Calculated properties

Formula	Space group	System	Functional	Result
CoNiGeSi	P21	+1% biaxial strain in the (001) plane	PBE	distance from germanium to the furthest atom in its first coordination sphere 2.910 Å; εzz (z normal to the (001) plane) -1.048 %
PtNiGe2	Pmc21	-	PBEsol	distance from germanium to the furthest atom in its first coordination sphere 2.908 Å